DFT results

* Cd2GeSiN4 (I-4): PBEsol me* 0.21 mₑ
* NaZr2BiTe2 (R-3m), at 1.5 GPa: r2SCAN (remark: without LO-TO splitting) highest optical phonon frequency at Γ 197 1/cm
* KMoCl6 (R-3): PET-OMat-S (machine-learned potential) (remark: without LO-TO splitting) highest optical phonon frequency at Γ 344 1/cm
* CaPb2F6 (Immm): r2SCAN ρ 6.564 g cm⁻³, mean distance to the closest neighbouring atom 2.415 angstrom, cell length a 4.081 angstrom, b 5.777 angstrom, c-axis length 12.20 angstrom, average nearest-neighbor distance at the 8-coordinate Ca site 2.402 angstrom